Calculated properties

Al on the Ta site at the (11-22) twin boundary in WC-type TaN, substituting on the most open Ta site, one solute atom per 0.84 nm²; r²SCAN (remark: not checked against measurements; the solute relaxes over 1 Å off that site); segregation energy from a substitutional site in bulk TaN (negative if bound) -1.52 eV